compound & space group & case & theory & remark & energy of formation [eV/atom] \\
\hline
ordered Mg$_{0.5}$Cd$_{0.5}$Cl$_2$ & P2/c & - & PBE+D3(BJ) & - & -1.61 \\
orthorhombic B$_3$P$_2$N & Cmcm & 2D slab, thickness 1 layer & r2SCAN & doubtful: it includes the strain energy of another functional's geometry & -0.35 \\